Simulation summary

r2SCAN+rVV10 run on free-standing (0001) film of hexagonal La2O3, space group P-3m1, 4 cation layers thick, indexed using lattice parameters 3.9, 3.9 and 6.1 Å, 2×2 simulation cell, 3 HF per 53 Å² added to each of the two surfaces (remark: not checked against measurements; the film left that phase as it relaxed, and what it became depends on the search; the phase may yet survive in DFT) finished: mean cation q_Bader (cation layer 1 from the surface, two-face average) = 2.16 e, mean cation q_Bader (cation layer 2 from the surface, two-face average) = 2.12 e